Computed values

Compound; Case; Functional; Remark; Distance from Hf to its nearest bonded O neighbour [Å]; Longest Hf-O bond distance [Å]; Distance from Hf to its nearest bonded F neighbour [Å]; Longest Hf-F bond distance [Å]; Hf–S(ads) bond length [Å]
fluorinated monoclinic HfO2(-111) surface (18.3 F/nm²); "surface Hf atom (bonded to 3 O and 4 F, and to S of the adsorbate; 2.1 Å below the adsorbate-free surface's top heavy atom) beside intact adsorbed EtSH, coverage = 0.76/nm2"; r²SCAN+rVV10; "the surface is metastable, as it has a lower form; a bond of the surface opens"; 1.95; 2.28; 2.05; 2.37; 2.91